crystal	system	method	remark	shortest distance from the molecule's O to the surface's Ru [Å]	Δz of the precursor's Ru from the undisturbed layer's top heavy atom, positive above it [Å]	net molecular charge in the adsorbed state (Bader partitioning) [e]
clean Ru(0001)	RuO4 adsorbed on a full inhibitor layer of ethanethiol (bound by EtSH → C2H5S* + ½ H2; 6.3 per nm²), less one molecule per cell,, 1.57 nm² periodic slab model	r²SCAN+rVV10	the inhibitors move aside, over an unknown barrier	1.94	-1.8	-1.57